r²SCAN on HSE06 geometries gives the Ti_Hf–Si_Hf center in monoclinic hafnium oxide (charge -1, spin 1/2, about C1 symmetry, nucleus: Ti with 7 O at 2.01 to 2.33 Å and 1 Si at 2.83 Å, part of the defect and with the most spin) a ∫(ρ↑ − ρ↓) dV over the atom's Voronoi cell of 0.884 electrons.